{"compound": "Ni₃Rh₂", "space_group": "Immm", "method": "r2SCAN+rVV10", "magnetization M [μB per atom]": 0.9}